Q: What does r2SCAN give for the (011) surface of orthorhombic Y₃Pt₂Ga₉ (No. 71) (outermost layer a half layer of Ga, subsurface Ga and Y)?
A: The work function Φ is 4.0 eV.

Task: estimate the r2SCAN result for the (101̄1) surface of NiAs-type niobium(II) sulfide (outermost layer S, subsurface Nb).
Answer: work function Φ 4.3 eV

Task: estimate the r2SCAN result for the (101̄0) surface of hexagonal LaRh₆Ge₄ (No. 187) (outermost layer Rh, subsurface 2 Ge).
Answer: work function Φ 4.5 eV

Task: estimate the r2SCAN result for the (001) surface of orthorhombic YScPt₂Ga₄ (No. 38) (outermost layer Pt, subsurface 2 Ga).
Answer: work function Φ 4.5 eV

Task: estimate the r2SCAN result for the (001) surface of VIrSi (Pnma) (ending in V over Si).
Answer: work function Φ 4.0 eV

Task: estimate the r2SCAN result for the (001) surface of tetragonal Au₂PdIn (No. 123) (outermost layer 2 Au, subsurface PdIn).
Answer: work function Φ 4.9 eV

Q: What does r2SCAN give for the (100) surface of cubic VMnFeSi (No. 216) (outermost layer MnFe, subsurface VSi)?
A: The work function Φ is 4.1 eV.

Task: estimate the r2SCAN result for the (101̄0) surface of hexagonal YbAgSi (No. 189) (outermost layer a half layer of YbAgSi, subsurface Ag).
Answer: work function Φ 3.7 eV

Task: estimate the r2SCAN result for the (11-20) surface of Y3Ni2In3 (P-62m) (ending in Y over 2 Ni).
Answer: work function Φ 3.6 eV

Task: estimate the r2SCAN result for the (100) surface of B2 ScRh (No. 221) (outermost layer a half layer of Rh, subsurface Sc).
Answer: work function Φ 3.5 eV

Task: estimate the r2SCAN result for the (131) surface of monoclinic Y₆P₅Se (No. 12) (outermost layer Y₆P₅Se, subsurface Y₆P₅Se).
Answer: work function Φ 3.4 eV

Q: What does r²SCAN+rVV10 give for the (103) surface of tetragonal Ba₂Zn (No. 139) (outermost layer Ba, subsurface Zn)?
A: The work function Φ is 2.5 eV.

Task: estimate the r2SCAN result for the (201̄) surface of monoclinic Ti₇P₄ (No. 12) (outermost layer Ti, subsurface P).
Answer: work function Φ 3.4 eV

Q: What does r2SCAN give for the (110) surface of tetragonal ErCu₄Al₈ (No. 139) (outermost layer ErCu₂, subsurface 2 Al)?
A: The work function Φ is 3.5 eV.

Task: estimate the r2SCAN result for the (001) surface of monoclinic WAl₄ (No. 8) (outermost layer 2 Al, subsurface 2 Al).
Answer: work function Φ 4.2 eV

Task: estimate the r2SCAN result for the (100) surface of L10 MnIr (outermost layer a half layer of Mn, subsurface Ir).
Answer: work function Φ 4.4 eV